Sc5Se6S2 in P21; r2SCAN; magnetization M 0.00 μB/atom
Fe2W2MoO12 in C2/c; r²SCAN+U; magnetization M 0.00 μB/atom
LaCuO2 in P63/mmc; r2SCAN; magnetization M 0.00 μB/atom
Ti4Ge2C3 in R-3m; r2SCAN; magnetization M 0.00 μB/atom
Pd2AuIn in P4/mmm; r2SCAN; magnetization M 0.00 μB/atom
Sc6Ta5Re3N16 in Amm2; PBEsol; magnetization M 0.00 μB/atom
Cu7Al2O10 in C2/m; PBEsol (remark: the magnetic order is undecided); magnetization M 0.04 μB/atom
Ni4Sn3Sb in Pmm2; r²SCAN+rVV10; magnetization M 0.00 μB/atom